Calculated properties

| Crystal | System | Functional | Work function with the adsorbate present [eV] |
|---|---|---|---|
| 0.5 ML O(3-fold hollow)/Mo(110)-(2×1) | intact adsorbed HfCp2Cl2, surface concentration Γ = 0.89 nm⁻² | r²SCAN on r²SCAN+rVV10 geometries | 3.49 |